Calculated properties

Q: What does HSE06 + SOC give for mobile electrons in Ba2O6SnZr (Fm-3m)?
A: The Seebeck coefficient (1e+18 cm⁻³ doping, 900 K) is -654 μV/K, the Seebeck coefficient (1e+19 cm⁻³ doping, 900 K) is -457 μV/K, the Seebeck coefficient (1e+20 cm⁻³ doping, 900 K) is -267 μV/K and the Seebeck coefficient (1e+21 cm⁻³ doping, 900 K) is -130 μV/K.

Task: estimate the r²SCAN + SOC result for CrISe (Cmcm).
Answer: magnetic anisotropy constant K 0.26 MJ/m³, magnetic anisotropy ΔE 0.14 meV per magnetic atom, μ₀H_K 1.6 T, magnetic hardness parameter √(K/(μ₀M_s²)) 1.43 and upper limit of the energy product 31 kJ/m³

Task: estimate the HSE06 + SOC result for hole carriers in Ba3Ga2Sb4 (C2/m).
Answer: Seebeck coefficient (1e+18 cm⁻³ doping, 600 K) -3 μV/K and Seebeck coefficient (1e+20 cm⁻³ doping, 600 K) 6 μV/K

Task: estimate the r²SCAN result for Co5Ir6Ni (Immm).
Answer: V_zz(Ni) 0.37 ×10²¹ V/m², Ni quadrupolar asymmetry parameter η_Q 0.65 and absolute value of eQV_zz/h at the nickel nucleus 1.47 MHz

Task: estimate the r²SCAN result for CuGaPt6 (Fm-3m).
Answer: V_zz(Pt) -8.80 ×10²¹ V/m² and Pt quadrupolar asymmetry parameter η_Q 0.39

Q: What does r²SCAN + SOC give for GeS6Si2 (C2/c)?
A: The undoped Seebeck coefficient at 900 K is -387 μV/K.

Q: What does r²SCAN give for Cu2HgS2Se2Si (Fmm2)?
A: The √⟨u_a²⟩ of S at 298 K is 0.099 Å, the rms displacement u_rms of S along [010] at T = 298 K is 0.101 Å and the square root of the c-axis mean-square displacement (MSD) of S at 298 K is 0.104 Å.

Q: What does r²SCAN + SOC give for Ba2YFeO6 (Fm-3m)?
A: The orbital magnetic moment of iron with spins along c is 0.004 Bohr magnetons, the orbital magnetic moment of oxygen with spins along c is 0.002 Bohr magnetons, the local orbital moment on Fe for spin quantisation along the a axis is 0.004 Bohr magnetons and the local orbital moment on O for spin quantisation along the a axis is 0.002 Bohr magnetons.

Q: What does r²SCAN + SOC give for C2GeSbV4 (P-6m2)?
A: The magnetic anisotropy constant K is 0.11 MJ/m³ and the magnetic anisotropy ΔE is 0.036 meV per magnetic atom.

Task: estimate the HSE06 + SOC result for holes in W3MoSe4S4 (P3m1).
Answer: highest power factor normalised by the relaxation time at 300 K with a Seebeck coefficient of magnitude no less than 100 microvolts per K 2.1 ×10¹⁰ W/(m K² s), highest power factor normalised by the relaxation time at 600 K with a Seebeck coefficient of magnitude no less than 100 microvolts per K 5.4 ×10¹⁰ W/(m K² s) and highest power factor normalised by the relaxation time at 900 K with a Seebeck coefficient of magnitude no less than 100 microvolts per K 17 ×10¹⁰ W/(m K² s)

Q: What does r²SCAN give for CaHfMn2O6 (R3)?
A: The paramagnetic Curie temperature θ_p is 141 K.

Q: What does r²SCAN with HSE06 band edges give for Ta vacancy in BiTaO4 (Pnna)?
A: The triple donor level (3+/2+) above E_v is 1.27 eV and the triple donor level (3+/2+) below E_c is 3.18 eV.

Task: estimate the r²SCAN + SOC result for Co2MoSi (P4/mmm).
Answer: orbital magnetic moment of cobalt with spins along c 0.012 Bohr magnetons

Q: What does r²SCAN give for AlVW (P3m1)?
A: The E_hull is 61 meV per atom.

Task: estimate the r²SCAN result for Sc0.8Al0.2O1.5 deposited on 4H-SiC (remark: a learned potential made the glass).
Answer: mass density of the insulator 3.555 g/cm^3 and electronic contribution to the insulator's dielectric constant 3.908

Q: What does r²SCAN give for Au4Cu2Zn (I4/mmm)?
A: The absolute value of eQV_zz/h at the gold nucleus is 231 MHz and the highest NQR transition frequency for Au is 120 MHz.